Computed values

Q: What does r2SCAN meta-GGA give for an O atom (of a hydroxyl; neighbours Ga at 1.96 Å (which has 5 O), Ga at 2.12 Å (4 O); H at 0.967 Å; 0.97 Å from the defect) at interstitial H (charge -1; as a hydroxyl; nearest metals Ga at 2.4 Å, Ga at 2.7 Å, Ga at 3.6 Å, Ga at 3.7 Å and Ga at 3.7 Å) in amorphous Ga2O3 (remark: not checked against measurements; a learned potential made the glass; metals trap two of the electrons, and in HSE06 such forms are almost never as stable as charge +1; without the cell's charged background, about 0.2 eV higher per unit of positive charge; with the core hole its sign may differ)?
A: The O 1s XPS binding energy shift (initial-state approximation) referenced to the mean of all O sites in the defect-free film is -0.39 eV and the initial-state O 1s core-level shift (CLS) from the same atom's binding energy in the pristine structure is -0.24 eV.

Task: estimate the DFT (PBEsol) result for Y substituting for Al at the (10-14) twin boundary in corundum Al2O3 (q = 0, 1 solute atom per 0.67 nm²) (remark: not checked against measurements).
Answer: E_seg at the most stable segregation site, relative to a substitutional site in bulk Al2O3 (negative if bound) -1.88 eV

Task: estimate the r2SCAN meta-GGA result for an added Ge atom in a-Ti42C17N41 (initial guess: largest voids, structure relaxed, mean across sites) (remark: not checked against measurements; a learned potential made the glass).
Answer: formation energy with μ_Ge = E(bulk Ge) 1.35 eV

Q: What does r2SCAN meta-GGA give for a Zn atom (neighbours O at 1.91, 2.00, 2.05 and 2.16 Å; H at 1.76 Å; nearest metal Zn at 2.88 Å; 1.76 Å from the defect) at interstitial H (charge 0; as H on metal; nearest metals Zn at 1.8 Å, Zn at 1.9 Å, Ga at 2.5 Å, Ga at 3.2 Å and Zn at 3.5 Å) in amorphous GaZnO_x (Ga/Zn = 1/1) (remark: a learned potential made the glass; the structure isn't a minimum in HSE06; the isotropic part lacks core polarization; this form is never the stable one in HSE06)?
A: The isotropic ⁶⁷Zn hyperfine coupling constant is -38.6 MHz, the smallest-magnitude ⁶⁷Zn A-tensor principal component is -24.3 MHz, the principal value of A(⁶⁷Zn) with the second-largest magnitude is -37.1 MHz and the ⁶⁷Zn hyperfine coupling Azz (largest-magnitude principal value) is -54.3 MHz.

Q: What does r²SCAN+rVV10 give for an inhibitor layer of acetic acid (bound by AcOH → C2H3O* + O* + ½ H2) on bare Mo(110) surface (1.54 nm² surface unit cell) (remark: this method missed its lab check on layers' densities and losses; the first product reacted further)?
A: The saturation coverage θ_sat (filled until no sites remain or further molecules gain over 1.7 eV less than the first) is 3.9 molecules per nm².

Task: estimate the LAK on r²SCAN geometries result for an O atom (bonded to 1 Ga and 2 Zn; 3.84 Å from the defect) at interstitial H (charge -1; as a hydroxyl; nearest metals Zn at 2.5 Å, Ga at 2.5 Å, In at 2.6 Å, In at 2.7 Å and Zn at 3.0 Å) in low-density amorphous structure of InGaZnO4 at 5.24 grams per cubic centimetre (remark: such values missed their lab check; a learned potential made the glass; metals trap two of the electrons, and in HSE06 such forms are almost never as stable as charge +1; includes a lasting rearrangement of the glass).
Answer: ¹⁷O quadrupolar coupling constant C_Q 4.47 MHz

Q: What does transition-state theory on r²SCAN+rVV10 give for tricarbonyl(trimethylenemethane)ruthenium adsorbed on a full inhibitor layer of benzotriazole (bound by benzotriazole → C6H5N3*; 1.9 per nm²) on bare Ru(0001) (1.57 nm² cell, gas at 10 Pa) (remark: not checked against measurements; with estimated vibrations)?
A: The base-10 logarithm of the equilibrium fractional coverage of the intact adsorbate at 250 °C, without reactions is -6.5.

Q: What does optB88-vdW//rev-vdW-DF2 give for the reaction (CH3)2NNH2* + O* → CH3N(CH2)NH2* + OH* on W(110) (remark: not checked against measurements)?
A: The reaction energy E_rxn, non-interacting separate adsorbates is 0.52 eV.

Q: What does transition-state theory on rev-vdW-DF2//r²SCAN+rVV10 give for the reaction O-H* + SiH3Me → O-SiH2Me* + H2 (SiH3Me = methylsilane) on amorphous SiO2 with 4.1 OH per nm² (1.45 nm² cell, gas at 10 Pa) (remark: this method missed its lab check on sticking probabilities; one patch of a glass that a learned potential made; the slab has a lower form)?
A: The log10(net TOF / s⁻¹) at 150 °C, without competing reactions is -11.1, the log10(net TOF / s⁻¹) at 250 °C, without competing reactions is -8.9, the log10(net TOF / s⁻¹) at 350 °C, without competing reactions is -7.5 and the log10(net TOF / s⁻¹) at 450 °C, without competing reactions is -6.4.

Task: estimate the r²SCAN+rVV10 result for the etch step (*Si)2(*SiF)SiF + HF(g) → (*Si)2SiF2 + *SiHF (HF breaking the Si-Si dimer bond; doped with P; P in place of a subsurface Si, two bonds from the site) on F-Si(100) surface (2×1, 1 F on each dimer atom) (1.18 nm² supercell) (remark: a state is metallic, and so sensitive to the k-mesh).
Answer: ZPE correction to the activation energy from the adsorbed state -0.08 eV, ZPE correction to the transition-state energy relative to the separated reactants -0.02 eV and ZPE correction to E_ads (before reaction) 0.05 eV

Task: estimate the rev-vdW-DF2 result for NH2 adsorbed on C-precovered Rh(111) with 4.0 C atoms per nm² (1.01 nm² surface supercell) (remark: this method missed its lab check on clean surfaces).
Answer: formation energy referenced to gas-phase NH3 and H2 -0.30 eV and adsorption energy relative to that on the clean surface (positive = destabilized) 0.18 eV

Q: What does r²SCAN+rVV10 give for wurtzite Al0.67Sc0.33N with 8.33% B on the cation sublattice ((0001) film, -1% biaxial strain, one Al28Sc16B4N48 SQS)?
A: The mean Bader charge on Al atoms is 2.49 e, the mean Bader charge on Sc atoms is 1.89 e, the mean Bader charge on B atoms is 2.25 e and the mean Bader charge on N atoms is -2.27 e.

Task: estimate the r²SCAN-D4/SMD//B3LYP-D4 result for the aqueous transformation of the reactants HCl and Y(OH)2(OYF(OH)(H2O))(H2O) into the products YFCl(OH)(H2O) and Y(OH)3(H2O) (purely implicit solvation in pure water, undissociated molecules at 1 M) (remark: checked against only a few measurements).
Answer: reaction free energy at 25 °C -33.6 kJ mol⁻¹

Q: What does rev-vdW-DF2 give for the decomposition of surface-bound AlHF to surface-bound AlF and hydrogen adatom on Ir(111) (remark: this method puts whole depositions too far uphill; a bond is so stretched that an adsorbate may be little more than its pieces)?
A: The reaction energy E_rxn, non-interacting separate adsorbates is 0.08 eV.

Q: What does rev-vdW-DF2 give for the CH3CH(C)NCHCNC(CH2)CH2/Ni(111) adsorption system (remark: this method missed its lab check)?
A: The E_f [CH4(g)/NH3(g)/H2(g) reference] is 8.77 eV.

Task: estimate the scalar-relativistic r²SCAN result for an isolated neutral Li–Be atom pair (lowest state found, classical two-body scattering using the repulsive portion of V(R), COM collision energy) (remark: not checked against measurements).
Answer: diffusion cross section at 100 eV 0.685 Å², diffusion cross section at 300 eV 0.268 Å² and diffusion cross section at 1000 eV 0.0689 Å²